DFT results

rev-vdW-DF2//r2SCAN+rVV10 run on Nb(110) whose terrace holds 7.3 F atoms per nm², etch step *NbOF + *F → NbOF2(g) (the Nb is an adatom, and takes F from the terrace), 1.23 nm² surface cell (remark: not checked against measurements; its electronic state is in doubt; the open-shell product is less sure) finished: desorption energy of the gaseous product = 3.83 eV
RPBE//r2SCAN+rVV10 run on SiO₂(101) (α-cristobalite, 4.9 single silanols/nm²), reaction O-AlMe2* + H2O2 → O-AlMe(OOH)* + CH4 (co-reactant's ligand exchange; following O-H* + AlMe3 → O-AlMe2* + CH4; the grafted Al is bonded to one O and one OH of the surface), 1.63 nm² supercell (remark: not checked against measurements; includes a rearrangement after desorption) finished: desorption energy of the gaseous product = -0.47 eV
rev-vdW-DF2//r2SCAN+rVV10 run on adsorbate-free ZrN(100), etch step *NH2 + *NH → *N + NH3(g) (NH3 forming from NH2 and a neighbouring NH; once the site has reacted with 3 HF), 1.36 nm² surface cell (remark: not checked against measurements; a better way to the gas may need less; its electronic state is in doubt) finished: desorption energy of the gaseous product = 1.49 eV
r2SCAN+rVV10 run on (110) RuAl with 1.0 F nm⁻² on its terrace, etch step *Ru + *F → RuF(g) (the Ru is an adatom, and takes F from the terrace), 1.00 nm² surface cell (remark: not checked against measurements; its electronic state is in doubt; r2SCAN+rVV10's magnetism here may be an artefact; the open-shell product is less sure) finished: desorption energy of the gaseous product = 5.61 eV